Simulation summary

| formula | space group | system | functional | remark | result |
|---|---|---|---|---|---|
| In8PAs5Sb2 | R3m | - | GGA-PBEsol | - | E_f -0.14 eV atom⁻¹ |
| Au1 Ba2 Cu1 O4 | P4/mmm | - | GGA-PBEsol | - | near-E_F spin polarization -27.73 %; VRH shear modulus G 31.64 GPa; aggregate Young's modulus Y (VRH) 83.29 GPa; elastic constant C11 152.5 GPa; elastic constant C12 51.83 GPa; elastic constant C13 45.44 GPa |
| D022 NbAl3 | I4/mmm | - | PET-OMat-S (machine-learned potential) | without LO-TO splitting | highest Γ-point phonon frequency 350 1/cm |
| Nb1 W3 | Pmm2 | - | LDA | - | calculated band gap E_g 0.00 eV |
| Ga3Al2AsBi4 | Imm2 | on the lattice of Ga3Al2AsSb4 | GGA-PBEsol | without LO-TO splitting | highest Γ-point phonon frequency 334 1/cm |
| Ga2 In4 N1 P1 Sb4 | Pmm2 | - | GGA-PBEsol | - | E_f 0.03 eV atom⁻¹ |
| Föppl-structure LiO | - | +1.6% isotropic strain within the (0001) plane | GGA-PBEsol | - | E_strain 2.229 meV/atom; average in-plane normal stress (+ tensile, − compressive) 3.444 GPa |
| As1 Ga4 N3 | P3m1 | +1.5% isotropic strain within the (10-10) plane | r2SCAN+D3(BJ)-ATM | doubtful | E_strain 4.532 meV/atom |
| Ba2 Nb2 O7 | C2/m | - | BEEF-vdW | - | calculated direct band gap 4.438 eV |
| Se2 Te1 | C2 | ε_[010] = -3%, uniaxial | HSE06+D3 | doubtful: the cell may not be fully relaxed | calculated direct band gap 1.716 eV |
| Pb3 Si3 Sn2 | Amm2 | - | MACE-MPA-0 (machine-learned potential) | - | volume per atom 31.4 Å^3/atom |
| ordered Sn0.5Si0.5O2 | I-4 | pressure: 10 GPa | HSE06 | - | volume per atom 12.4 Å^3/atom |